Calculated properties

BaYGe4N7 (P63mc), electrons by HSE06 with spin–orbit coupling → thermopower S with 1e+18 carriers/cm³ at 300 K -326 μV/K, thermopower S with 1e+19 carriers/cm³ at 300 K -146 μV/K, thermopower S with 1e+20 carriers/cm³ at 300 K -40 μV/K
Ho₂O₂(CN₂) (P3̄m1), for T = 300 K by DFT-r2SCAN → phonon frequency at which cumulative κ_lat reaches 50% of the total 73 cm^-1, phonon frequency at which cumulative κ_lat reaches 90% of the total 165 cm^-1
alpha-TeO₂ (P4₁2₁2), hole transport by r²SCAN with spin–orbit coupling → thermopower S with 1e+18 carriers/cm³ at 600 K 798 μV/K, thermopower S with 1e+19 carriers/cm³ at 600 K 600 μV/K, thermopower S with 1e+20 carriers/cm³ at 600 K 402 μV/K, thermopower S with 1e+21 carriers/cm³ at 600 K 206 μV/K
BaHfF6 (Cmme), electrons by r²SCAN with spin–orbit coupling → thermopower S with 1e+18 carriers/cm³ at 900 K -823 μV/K, thermopower S with 1e+19 carriers/cm³ at 900 K -625 μV/K, thermopower S with 1e+20 carriers/cm³ at 900 K -427 μV/K, thermopower S with 1e+21 carriers/cm³ at 900 K -234 μV/K
Al₂O₃ (C2/m) by DFT-r2SCAN → mean Al on-site force constant 394 N/m, mean O on-site force constant 308 N/m
Hg₂SeS (I4̄2d) by r²SCAN+rVV10 (remark: without LO-TO splitting) → highest-frequency Γ mode without LO–TO splitting 267 cm^-1
Bi₆ZnO₈(SO₄)₂ (C2) by DFT-r2SCAN → single-crystal elastic constant C11 75.3 GPa, single-crystal elastic constant C12 25.4 GPa, single-crystal elastic constant C13 44.7 GPa, single-crystal elastic constant C22 96.1 GPa, single-crystal elastic constant C23 28.0 GPa, single-crystal elastic constant C33 117 GPa
CaCoP2O7 (P-1) by r²SCAN+U → rms displacement u_rms of Ca along [100] at T = 298 K 0.121 Å, u_rms(Ca) along b at 298 K 0.107 Å, rms vibrational amplitude of calcium in the c direction at 298 K 0.085 Å, rms displacement u_rms of Co along [100] at T = 298 K 0.079 Å, u_rms(Co) along b at 298 K 0.077 Å, rms vibrational amplitude of cobalt in the c direction at 298 K 0.086 Å
wurtzite BP by r²SCAN with spin–orbit coupling → S_undoped(600 K) with DOS scattering -166 μV/K, S_undoped(900 K) with DOS scattering -33 μV/K
Cu₂CdGeTe₂Se₂ (Fmm2), for T = 300 K by r²SCAN+rVV10 → median mean free path of heat carriers 99 nm, median group velocity of heat-carrying phonons 1.9 km/s, median lifetime of the phonons responsible for heat conduction 46 ps
Cu₂MgF₈ (P2₁/c) by DFT-r2SCAN → ε_∞ 2.81, lattice contribution to the permittivity ε_latt 2.27, refractive index 1.68, birefringence Δn 0.333, normal-incidence reflectivity from ε_∞ 0.064, α_el 11.7 Å³ per formula unit
GeO₂ (I4̄2d) by DFT-r2SCAN → root-mean-square displacement of Ge along one axis at 0 K 0.040 Å, root-mean-square displacement of O along one axis at 0 K 0.063 Å
Mg₂SnGeP₄ (I4̄) by r²SCAN with spin–orbit coupling → thermoelectric power of the undoped crystal at 900 K -101 μV/K
Hg2GeSiP4 (I-4), at 300 K by DFT-r2SCAN → frequency below which phonons contribute 50% of κ_L in 100 nm grains 51 cm^-1, frequency below which phonons contribute 90% of κ_L in 100 nm grains 147 cm^-1
Li₂NiO₂ (Immm), for T = 600 K by r²SCAN+U → lattice thermal conductivity along the a axis 27 W/(m·K), phonon thermal conductivity along b 7.1 W/(m·K), lattice thermal conductivity along the c axis 9.3 W/(m·K)
Mg₂Sn₂As₃P (C2) by r²SCAN+rVV10 and r²SCAN → peak electromechanical coupling k² of the shear thickness mode 0.3 %, maximum effective transverse piezoelectric coefficient e_31,f 0.13 C/m2, energy harvesting figure of merit in the optimum orientation 0.2 GPa
Mg₂ZnSeS₂ (Cmc2₁), for T = 300 K by DFT-r2SCAN → lattice thermal conductivity along the a axis 10 W/(m·K), phonon thermal conductivity along b 11 W/(m·K), lattice thermal conductivity along the c axis 13 W/(m·K)
MgZn₃Te₄ (I4̄2m) by r²SCAN+rVV10 → specific heat at constant volume at 298 K 0.261 J/g·K
Sn₅O(PO₄)₆ (R3̄) by DFT-r2SCAN (remark: without LO-TO splitting) → highest-frequency Γ mode without LO–TO splitting 1248 cm^-1
RuSi (Immm) by DFT-r2SCAN → energy of the highest-frequency phonon mode 67 meV
SrSbF7 (P-1) by DFT-r2SCAN → static ε_r 5.4
MnV2O6 (C2/c) by r²SCAN+U → highest phonon frequency ω_max 1004 cm^-1, highest zone-centre LO frequency 1004 cm^-1, average phonon frequency 391 cm^-1, Debye temperature θ_D from the average phonon frequency 749 K, largest gap in the phonon spectrum 90 cm^-1, vibrational energy at 0 K 72.6 meV atom⁻¹
Sr2TaN3 (C2/c), holes by r²SCAN with spin–orbit coupling → thermopower S with 1e+18 carriers/cm³ at 300 K 676 μV/K, thermopower S with 1e+19 carriers/cm³ at 300 K 478 μV/K, thermopower S with 1e+20 carriers/cm³ at 300 K 284 μV/K, thermopower S with 1e+21 carriers/cm³ at 300 K 106 μV/K
MoO₃ (P6₃/m) by DFT-r2SCAN → Mo-projected mean phonon frequency 274 cm^-1, O-projected mean phonon frequency 456 cm^-1